Calculated properties

We ran PBEsol+DMFT on AgCuTeO(100) surface in P4/nmm (11.3 Å film) and found that its highest long-lived on-site d-electron moment in the paramagnetic (PM) phase is 0.372 μ_B, its maximum equal-time d-shell moment is 0.860 μ_B and its ratio of the quasiparticle effective mass to the band mass is 1.412.